A (100) slab of scandium aluminate perovskite in #62 (7.8 Å thick) was studied in GGA-PBEsol, where its electron affinity χ equals 3.19 eV.
Within PBEsol+D3, a 2D sheet of rhombohedral LaH₂Cl in #166 (layer count 2) is found to have an electron affinity χ of 3.82 eV.
A (010) slab of orthorhombic Mg₂Zn₃S₄Se in #44 (7.8 Å thick) was studied in GGA-PBEsol, where its electron affinity χ equals 3.67 eV.
Within LDA+SOC, a (110) slab of cubic Cs₂NaScH₆ in #225 (9.4 Å thick) is found to have an electron affinity χ of 2.75 eV.
Si at the P position in a sheet of CrPO₅ (1 in every 4 substituted) was studied in HSE12s (remark: doubtful), where its electron affinity χ equals 8.35 eV.
Within HSE06 hybrid DFT, a (001) slab of orthorhombic Sr₂Pb in #62 (15.1 Å thick) is found to have an electron affinity χ of 2.49 eV.
A (010) slab of orthorhombic Tl₂HgSe₂ in #55 (5.7 Å thick) was studied in rev-vdW-DF2, where its electron affinity χ equals 3.73 eV.
A (112̄0) slab of rhombohedral lithium antimonate in #167 (5.2 Å thick) was studied in r2SCAN meta-GGA, where its electron affinity χ equals 5.32 eV.
A (010) slab of cobaltite (cobalt sulfarsenide) (5.5 Å thick) was studied in PBEsol+U, where its electron affinity χ equals 4.61 eV.
Within r2SCAN meta-GGA, the (100) surface of La2NBi in P4/nmm (11.9 Å film) is found to have an electron affinity χ of 2.77 eV.
Within r2SCAN+rVV10, a 2D sheet of rhombohedral Tl₂ZrBr₆ in #148 (layer count 3) is found to have an electron affinity χ of 4.01 eV.
Within HSE06 hybrid DFT, a (010) slab of triclinic CsGaCl₃ in #2 (6.6 Å thick) is found to have an electron affinity χ of 1.41 eV.
Within TPSS, a (101̄0) slab of trigonal SrCa₂O₃ in #164 (9.0 Å thick) is found to have an electron affinity χ of 2.16 eV.
The (11-20) surface of Cs4KH5 in R-3m (6.5 Å film) was studied in r2SCAN meta-GGA, where its electron affinity χ equals 0.72 eV.
Within r2SCAN meta-GGA, a (010)-oriented film of FrNa₂Bi (thickness: approx. 8 Å, indexing: ordered cell, substitution: K for outermost Na) is found to have an electron affinity χ of 1.58 eV.
The (100) surface of Ag2AlBSe4 in I-4 (5.8 Å film) was studied in GGA-PBEsol, where its electron affinity χ equals 4.37 eV.
Within MVS, the (010) surface of Mg2HgSe3 in Cc (6.4 Å film) is found to have an electron affinity χ of 3.43 eV.
Within r2SCAN+D3(BJ), the (11-20) surface of ZnBi2O6 in P-31m (8.2 Å film) is found to have an electron affinity χ of 7.02 eV.
Within r2SCAN meta-GGA, a (100) slab of tetragonal Tl₂ZnF₄ in #139 (10.3 Å thick) is found to have an electron affinity χ of 2.73 eV.
A (001) slab of monoclinic CaBiO₂Cl in #11 (14.9 Å thick) was studied in GGA-PBEsol, where its electron affinity χ equals 1.05 eV.
Within r2SCAN meta-GGA, the (001) surface of Li9BiSb2 in Immm (20.8 Å film) is found to have an electron affinity χ of 2.85 eV.
Within r2SCAN meta-GGA, a (010) slab of monoclinic SrCa₄O₅ in #12 (6.8 Å thick) is found to have an electron affinity χ of 1.06 eV.
Within HSE06 hybrid DFT, a (010) slab of monoclinic La₄N₂SSe₂ in #12 (8.0 Å thick) is found to have an electron affinity χ of 2.30 eV.
Within PBEsol+D3(BJ), a (112̄0) slab of rhombohedral In₄P₃As in #160 (8.4 Å thick) is found to have an electron affinity χ of 3.84 eV.